Crystal, Space group, Theory, Result
Hf3TiO8, "I-42m, No. 121", DFT-r2SCAN, E(VB) − E(VB−1) 0.00 eV
Ca2NbVO6, "P21/c, No. 14", r2SCAN+U, incompressibility 177 GPa